Simulation summary

## sodium hexafluoroindate [No. 225]
GLLB-SC results
conduction-band effective mass: 0.75 m0

## MgZn3O4 [No. 121]
DFT (PBEsol) results
conduction-band effective mass: 0.20 m0

## GaSc3N4 [No. 6]
DFT (PBEsol) results
conduction-band effective mass: 0.58 m0

## WMoS2Se2 [P3m1]
PBE+D3(BJ) results
conduction-band effective mass: 0.52 m0

## Sr2HfZrO6 [No. 123]
DFT (r2SCAN) results
conduction-band effective mass: 0.52 m0

## cubic potassium bromoplatinate, shear strain of +3.6% between the [110] and [001] directions
TASK results
conduction-band effective mass: 0.60 m0

## GaIn2AlO6 [No. 146]
DFT (PBE) results
conduction-band effective mass: 0.23 m0

## InSc4N5 [No. 87]
DFT (PBE) results
conduction-band effective mass: 0.56 m0

## In3GaO6 [R3]
DFT (r2SCAN) results
conduction-band effective mass: 0.20 m0

## Rh2O3(II)-type indium sesquioxide, biaxially strained by +0.5% in the (001) plane
DFT (r2SCAN) results
conduction-band effective mass: 0.17 m0
measured: unstrained In2O3 (Ia-3): electron mass = 0.3 m_e (crystalline)

## In3Al3PAs5 [No. 156], biaxially strained by -1.5% in the (0001) plane
DFT (LDA) results
conduction-band effective mass: 0.06 m0

## Ba2SnTiO6 [No. 123]
DFT (PBE) results
conduction-band effective mass: 0.38 m0

## Al2PAs [No. 8], biaxially strained by -1.6% in the (001) plane
DFT (PBE) results
remark: doubtful
conduction-band effective mass: 0.32 m0

## Cu2AlGaO4 [No. 44], biaxially strained by -0.5% in the (001) plane
r2SCAN+D4 results
conduction-band effective mass: 0.58 m0

## CdGe2I6 [P-3m1], +3% biaxial strain in the (0001) plane
rev-vdW-DF2 results
conduction-band effective mass: 0.29 m0

## Cd4HgS5 [No. 44]
r2SCAN+rVV10 results
conduction-band effective mass: 0.12 m0

## SbScS2Te [No. 44]
DFT (PBE) results
conduction-band effective mass: 0.66 m0

## BaCaHf2O6 [No. 123], in the BaSrHf2O6 lattice
rev-vdW-DF2 results
conduction-band effective mass: 0.50 m0

## Sb4S3Se3 [No. 6], [010] axis strained uniaxially by +0.5%
PBE+D3(BJ) results
conduction-band effective mass: 0.46 m0

## MgCd2ZnS4 [P3m1], +2% uniaxial strain along [1-100]
BLYP results
conduction-band effective mass: 0.18 m0

## Pb5Se2Te3 [No. 12], biaxially strained by +0.5% in the (001) plane
DFT (r2SCAN) results
remark: doubtful
conduction-band effective mass: 0.16 m0

## Al4Cl7 [No. 166], P = 4 GPa
DFT (r2SCAN) results
conduction-band effective mass: 1.09 m0

## Pb2HfTiO6 [No. 44]
PBEsol+U results
conduction-band effective mass: 0.30 m0

## GeSiO4 [C2221], +1% uniaxial strain along [001]
DFT (PBEsol) results
conduction-band effective mass: 0.53 m0